Simulation summary

| compound | space group | system | experiment | theory | result |
|---|---|---|---|---|---|
| Cu<sub>4</sub>LuBa | P6/mmm | - | - | r²SCAN | crystallographic density D<sub>x</sub> 7.52 g/cm3; energy relative to the most stable decomposition products 37 meV per atom; cohesive energy E<sub>c</sub> 3.78 eV/atom; DOS at E<sub>F</sub> 0.53 per eV per atom |
| Li3TeI | P-3m1 | - | - | HSE06 | calculated bandgap energy 2.99 eV |
| PdPBr | Cmcm | - | - | r²SCAN | magnetization M 0.00 Bohr magnetons per atom |
| lithium hexafluoroaurate | R-3 | - | - | r2SCAN+rVV10 | volume 11.6 A^3/atom |
| AlYCaBaPo<sub>5</sub> | Cmc2<sub>1</sub> | - | - | r2SCAN+rVV10 | calculated bandgap energy 1.18 eV |
| sodium stannite | C2/m | (0 0 1) facet | - | vdW-DF-cx | valence band maximum below the vacuum level 4.60 eV |
| GaMg<sub>2</sub>SbO<sub>6</sub> | R3 | - | - | r2SCAN+rVV10 | electron effective mass for density of states calculations 0.36 m₀; effective electron mass m<sub>n</sub>* in the direction of lowest mass 0.34 m₀; maximum directional electron effective mass 0.38 m₀; energy of the next band above the CBM at the same k-point, relative to the CBM 4.47 eV; hole density-of-states effective mass 9.36 m₀; m<sub>h</sub>* along the lightest direction 2.96 m₀ |
| CsCl-type GaIr | - | (2 1 1) facet | - | r²SCAN | vacuum work function 4.90 eV |
| ditantalum silicide | I4/mcm | - | formation enthalpy = -127 kJ/mol (298 K) | r2SCAN+rVV10 | heat of formation -0.62 eV/atom |
| Cu<sub>2</sub>O with 10^17.5 sodium dopant atoms per cubic centimetre, synthesized at 450 °C with the anion share set to 1 | - | - | - | Our DFT code (r2SCAN) | acceptor ionisation energy 0.145 eV |
| Na2PtGa | F-43m | - | - | r2SCAN+rVV10 | volume 17.3 A^3/atom |
| Nb<sub>2</sub>CSe<sub>2</sub> | R-3m | - | - | r2SCAN+rVV10 | crystallographic density D<sub>x</sub> 6.80 g/cm3; cohesive energy E<sub>c</sub> 6.21 eV/atom; DOS at E<sub>F</sub> 0.149 per eV per atom |
| Al<sub>5</sub>AgS<sub>8</sub> | F-43m | - | - | r²SCAN | magnetization M 0.00 Bohr magnetons per atom |
| H\|Ge1Si1\|H at +0.45% strain with 15×10¹² electrons per cm² | - | - | - | Quantum ESPRESSO (PBE, charged gate) | bandgap Stark shift 23 meV |
| SrIF | P4/nmm | - | - | vdW-DF3-opt2 | heat of formation -2.98 eV/atom |
| SnNb<sub>2</sub>B | P6<sub>3</sub>/mmc | point defect H<sub>i</sub> | - | r²SCAN | E<sub>b</sub> of one added H atom -0.40 eV; effective volume of one added hydrogen atom 3.1 Å³; net cell magnetic moment change ΔM for one added H atom 0.00 μ_B |
| SnTiF<sub>6</sub> | R-3 | - | - | r2SCAN+rVV10 | volume 14.7 A^3/atom |
| Ge2TeSeS2 | P1 | - | - | r2SCAN+rVV10 | volume 27.4 A^3/atom |
| H3C–Si–O–Si(NH)–NH2 dimers | - | - | - | GGA-PBE | E<sub>strain</sub> + E<sub>steric</sub> 0.98 eV per dimer; IP 3.88 eV |
| SnLuKO<sub>4</sub> | Pnma | - | - | r2SCAN+rVV10 | volume 13.6 A^3/atom |
| RbZnP3O9 | R32 | - | - | r²SCAN | heat of formation -2.31 eV/atom |
| MoTaLi<sub>3</sub>N<sub>4</sub> | R3m | - | - | r²SCAN | crystallographic density D<sub>x</sub> 6.83 g/cm3; cohesive energy E<sub>c</sub> 5.07 eV/atom; DOS at E<sub>F</sub> 0.148 per eV per atom |
| InNi<sub>4</sub>La | F-43m | point defect H<sub>i</sub> | - | r²SCAN | E<sub>b</sub> of one added H atom 0.44 eV; effective volume of one added hydrogen atom 4.6 Å³; net cell magnetic moment change ΔM for one added H atom 0.00 μ_B |
| Be<sub>2</sub>CuO<sub>2</sub>F | P6<sub>3</sub>/mmc | - | - | DD-r2SCANH with spin-orbit coupling | calculated bandgap energy 4.28 eV |